- InSnI3 in C2/m: r2SCAN+rVV10 (remark: doubtful: it includes the strain energy of another functional's geometry) formation energy per atom -0.73 eV per atom
- AuAgIn, thin film exposing the (001) face, ~9 Å thick, outermost Au replaced by Ni: r²SCAN (remark: doubtful) D(E) averaged from about 0.2 eV below to about 0.2 eV above EF 0.535 states/eV per atom
- orthorhombic Cu2CdGeS4, Br-for-S substitution (site 2 of 3), 1 in every 16 substituted: optPBE-vdW computed highest occupied to lowest unoccupied eigenvalue gap 0.000 eV
- alpha-UO3 in P-3m1, neutral H interstitial, 36-atom supercell: GGA-PBEsol maximum host-atom displacement 0.317 Å